Simulation summary

* LuScO2Cl2 (P4mm): PBE+D3(BJ) frequency of the lowest Γ-point optical mode (negative values denote imaginary frequencies) 53.66 cm-1, average electronic part of the relative permittivity 4.369, static refractive index n(0) averaged over directions 2.090, optical birefringence (extraordinary minus ordinary) -0.163
* HfNbCl6 (Fm-3m): SevenNet-0 (machine-learned potential) frequency of the lowest Γ-point optical mode (negative values denote imaginary frequencies) -86.27 cm-1
* HfZr3S8 (P4/mmm): MACE-MPA-0 (machine-learned potential) frequency of the lowest Γ-point optical mode (negative values denote imaginary frequencies) -110.6 cm-1
* hexagonal NbSiC2 (P6_3mc, hexagonal): DFT-PBEsol frequency of the lowest Γ-point optical mode (negative values denote imaginary frequencies) 69.42 cm-1
* tetragonal CsVO2 (P4/mmm, tetragonal): MACE-MPA-0 (machine-learned potential) (remark: not the ground state) frequency of the lowest Γ-point optical mode (negative values denote imaginary frequencies) -316.1 cm-1
* trigonal Si2CGe (P3m1, trigonal), uniaxial strain ε = -3.6% along [0001]: DFT-r2SCAN frequency of the lowest Γ-point optical mode (negative values denote imaginary frequencies) 93.39 cm-1
* orthorhombic HfNbTi2O8 (Pmmm, orthorhombic): SevenNet-0 (machine-learned potential) frequency of the lowest Γ-point optical mode (negative values denote imaginary frequencies) -68.35 cm-1
* fluorite-type PtGa2: DFT-r2SCAN frequency of the lowest Γ-point optical mode (negative values denote imaginary frequencies) 163.4 cm-1
* orthorhombic Ti4VCN4 (Immm, orthorhombic): GFN1-xTB (tight binding) frequency of the lowest Γ-point optical mode (negative values denote imaginary frequencies) 147.1 cm-1
* ZrSi4Ge5 (I-4m2): SevenNet-0 (machine-learned potential) frequency of the lowest Γ-point optical mode (negative values denote imaginary frequencies) 13.63 cm-1
* rhombohedral ordered In0.5Ga0.5S (R3m, rhombohedral): SevenNet-0+D3(BJ) (machine-learned potential) frequency of the lowest Γ-point optical mode (negative values denote imaginary frequencies) 41.04 cm-1
* rhombohedral CaCNSb (R3m, rhombohedral), at 1 GPa: DFT-PBEsol frequency of the lowest Γ-point optical mode (negative values denote imaginary frequencies) 67.51 cm-1
* orthorhombic BePbSeS (Pmm2, orthorhombic): SevenNet-l3i5 (machine-learned potential) frequency of the lowest Γ-point optical mode (negative values denote imaginary frequencies) 58.13 cm-1
* Al5PAs4 (R3m), +1% biaxial strain in the (0001) plane: DFT-PBEsol frequency of the lowest Γ-point optical mode (negative values denote imaginary frequencies) 52.05 cm-1, average electronic part of the relative permittivity 9.371, static refractive index n(0) averaged over directions 3.061
* tetragonal TiNbC2 (P4/mmm, tetragonal), at 4.5 GPa: DFT-PBE frequency of the lowest Γ-point optical mode (negative values denote imaginary frequencies) 261.6 cm-1
* monoclinic In6N5P (Cm, monoclinic): GFN1-xTB (tight binding) frequency of the lowest Γ-point optical mode (negative values denote imaginary frequencies) 39.85 cm-1
* rhombohedral YSc2In2N5 (R3m, rhombohedral): PET-OMat-S (machine-learned potential) frequency of the lowest Γ-point optical mode (negative values denote imaginary frequencies) 77.05 cm-1
* monoclinic HfSSe (C2/m, monoclinic), at 3 GPa: rev-vdW-DF2 frequency of the lowest Γ-point optical mode (negative values denote imaginary frequencies) 58.33 cm-1
* Fe4Co3 (R-3m): MACE-MPA-0 (machine-learned potential) frequency of the lowest Γ-point optical mode (negative values denote imaginary frequencies) 37.79 cm-1
* alpha-Ta2C (P-3m1), +1.2% biaxial strain in the (0001) plane: DFT-PBEsol frequency of the lowest Γ-point optical mode (negative values denote imaginary frequencies) 125.8 cm-1
* La2CoSnO6 (P4/mmm): PET-OMat-S (machine-learned potential) frequency of the lowest Γ-point optical mode (negative values denote imaginary frequencies) -99.04 cm-1
* monoclinic PtCo2NiSi8 (C2/m, monoclinic): GFN1-xTB (tight binding) frequency of the lowest Γ-point optical mode (negative values denote imaginary frequencies) -25.49 cm-1
* cubic Ca2PbZrO6 (Fm-3m, cubic): DFT-PBEsol frequency of the lowest Γ-point optical mode (negative values denote imaginary frequencies) -239.3 cm-1
* Hg2STe (P3m1): DFT-PBEsol frequency of the lowest Γ-point optical mode (negative values denote imaginary frequencies) 16.09 cm-1
* MgPdO2 (R-3m): MACE-MPA-0 (machine-learned potential) frequency of the lowest Γ-point optical mode (negative values denote imaginary frequencies) 71.39 cm-1
* InTe, freestanding sheet, same cell size and shape as InSe: MACE-MPA-0 (machine-learned potential) frequency of the lowest Γ-point optical mode (negative values denote imaginary frequencies) 32.41 cm-1
* tetragonal SbBP2 (P-4m2, tetragonal): PET-OMat-S (machine-learned potential) frequency of the lowest Γ-point optical mode (negative values denote imaginary frequencies) 26.75 cm-1
* SnAl6 (C2/m): PET-OMat-S (machine-learned potential) frequency of the lowest Γ-point optical mode (negative values denote imaginary frequencies) 32.73 cm-1
* fluorite-type PtSn2 (Fm-3m), on the lattice of PtIn2: DFT-PBEsol frequency of the lowest Γ-point optical mode (negative values denote imaginary frequencies) 143.7 cm-1
* tetragonal TiCu (P4/nmm, tetragonal), -4.5% biaxial strain parallel to (001), zero out-of-plane strain: DFT (LDA) frequency of the lowest Γ-point optical mode (negative values denote imaginary frequencies) 222.0 cm-1
* trigonal Cd3SeTe2 (P3m1, trigonal): PBE+D3 frequency of the lowest Γ-point optical mode (negative values denote imaginary frequencies) 21.80 cm-1
* trigonal BaCa2S3 (P-3m1, trigonal), same cell size and shape as BaSr2S3: DFT-PBEsol frequency of the lowest Γ-point optical mode (negative values denote imaginary frequencies) 70.06 cm-1, average electronic part of the relative permittivity 5.011